DFT results

LiBaGaP2 (C2/m), (100) surface, 10.8 Å film | DFT (r2SCAN) | ionization potential 3.3 eV
ordered HfS₁.₅Te₀.₅, free-standing 2D crystal | HISS | ionization potential 5.7 eV
(112̄0)-oriented HgZn₄S₂Te₃ surface (R3m, rhombohedral), 8.3 Å film | hybrid DFT (HSE06) | ionization potential 5.8 eV
(112̄0)-oriented ordered MgSe₀.₅Te₀.₅ surface (R3m, rhombohedral), 6.6 Å film | DFT (LDA) | ionization potential 5.9 eV
AsSeCl (C2/m, monoclinic), free-standing 2D crystal, 2 layers | DFT (r2SCAN) | ionization potential 6.1 eV
Na3SmBr6 (R-3), (11-20) surface, 3.7 Å film | DFT (r2SCAN) | ionization potential 6.9 eV
HfS₂Br₂ (C2/m, monoclinic), free-standing 2D crystal, 2 layers | HSE12 | ionization potential 6.9 eV
indium gallium aluminum nitride (InGa₃Al₂N₆) (C2, monoclinic), (100) facet, 4.8 Å film | r2SCAN+D3(BJ) | ionization potential 5.7 eV
(001)-oriented Gd2S3-type Y₂O₃ surface (Pnma, orthorhombic), 6.4 Å film | r2SCAN+rVV10 | ionization potential 7.6 eV
(010)-oriented wolframite-type GaNbO₄ surface, 5.6 Å film | r2SCAN+D3(BJ)-ATM (remark: doubtful: the cells may differ in a second way, such as a distortion that only some of them made, so their differences needn't come from the stated change) | ionization potential 7.8 eV
copper bismuth sulfide (CuBiS₂) (R3̄m, rhombohedral), (112̄0) facet, 6.3 Å film | DFT-PBEsol | ionization potential 5.0 eV
(010)-oriented BaI₂O₆ surface (C2/c, monoclinic), 7.9 Å film | hybrid DFT (HSE06) | ionization potential 7.5 eV
BaNCOI (Pnma), (001) surface, 17.7 Å film | DFT (r2SCAN) | ionization potential 5.9 eV
rubidium sodium oxide (RbNaO) (P4/nmm, tetragonal), (100) facet, 8.1 Å film | DFT (r2SCAN) | ionization potential 1.9 eV
(100)-oriented ordered Mg₀.₇₅Zn₀.₂₅O surface (Imm2, orthorhombic), 5.2 Å film | HISS | ionization potential 6.6 eV
strontium zirconium oxide (SrZrO₃) (C2/c, monoclinic), (010) facet, 10.0 Å film | optB86b-vdW | ionization potential 4.8 eV